## Nb$_{12}$AlSi$_{5}$C$_{6}$ [P$\bar{6}$2m, #189]
MACE-MPA-0 (machine-learned potential) results
heat of formation: -0.6 eV/atom